At the r²SCAN on r²SCAN+rVV10 geometries level, intact adsorbed aniline on pristine Ru(0001) (coverage 0.99 per nm²) shows a work function with the adsorbate of 3.52 eV. According to r²SCAN on r²SCAN+rVV10 geometries, reacted SF4 (split into F3S (on Ir) and F (on Ir)) on pristine Ir(111) (coverage 0.98 per nm²) (remark: other products may be lower) has a work function with the adsorbate of 6.34 eV.